Calculated properties

The band of the Si-O stretch of OH bonded to Si (mixed with the motion of the slab's own bonds; 4 modes per cell) at the reacting site after the step In-O-H* + HfCl4 → In-O-HfCl3* + HCl (earlier: InMe3 binds at O-H and loses Me as CH4, then H2O replaces the grafted group's Me with OH, releasing CH4 (twice)) on hydroxylated α-cristobalite SiO$_2$(101) (single silanols, 4.9 OH/nm²) (1.6 nm² per periodic cell) was studied in rev-vdW-DF2 (remark: the product may have lower forms), where its mean length of the stretching bonds equals 1.633 Å.